DFT results

HSE06 run on ZrAg₂In in P2/m finished: density of states within about 0.2 eV of the Fermi level = 0.367 states/eV per atom, mean Fermi velocity = 6.117 10⁵ m/s
r2SCAN+SOC run on Hg₂GePbBi₄ in I4̄ finished: density of states within about 0.2 eV of the Fermi level = 0.186 states/eV per atom